With r2SCAN+D3(BJ), we obtain for K2CdSnS4 (I-42m) a me* of 0.35 mₑ.
With DFT (LDA), we obtain for PoBiBr (P3m1) a me* of 0.11 mₑ.